interstitial Ta in amorphous Zr41Si11N48, relaxed from the largest voids, mean over sites | DFT (r2SCAN) (remark: a learned potential made the glass) | Bader effective charge of Ta at its stable site, positive for electron loss: 1.55 e | V_Bader(Ta) at the energy minimum: 15.6 Å^3 | local moment on the Ta atom at its resting site: 0 μB | nearest-neighbour distance from Ta at its equilibrium position: 2.02 Å
additional Ta atom in organosilicate glass (SiCOH) with a 25% fraction of CH2 bridging groups, charge +1, mean over cells | DFT (r2SCAN) (remark: the glass is a bond-switching model) | Bader charge of Ta in the initial-state minimum before the hop: 2.20 e | N↑ − N↓ in the initial state of migration: 0.0 μB | distance from Ta to its nearest atom at the start of migration: 1.77 Å | network deformation energy of the glass in the initial configuration of the diffusion hop: 10.97 eV
Si2 Zr1 [Cmcm, #63], Ta_i migration, axes c < a < b | DFT (r2SCAN) | Bader charge on Ta at the saddle point: 0.47 e | local magnetic moment on Ta in the transition state: 0 μB | saddle-point relaxation volume: 22.1 Å^3 | minimum Ta-Si distance at the transition state: 2.46 Å | minimum Ta-Zr distance at the transition state: 2.75 Å
ScAl [Pm-3m], Ta on Sc's site | DFT (r2SCAN) | q_Bader(Ta): -0.59 e | magnetic moment on the Ta atom: 0 μB | defect relaxation volume: -7.5 Å^3 | d_min(Ta-Al): 2.85 Å | d_min(Ta-Sc): 3.34 Å
low-cristobalite SiO2 (101) facet terminated by single silanols at 4.9/nm², Ta atom (bonded to 5 Br, and to O of the surface) of intact adsorbed TaBr5, coverage 0.61 per nm² | r2SCAN on r2SCAN+rVV10 geometries | ground-state Bader charge of Ta: 2.30 e | q_Bader(Ta) with the core hole (hole charge included): 1.92 e | Bader electron gain ΔN of the adsorbate in response to core ionization (overestimates the transferred charge): 0.13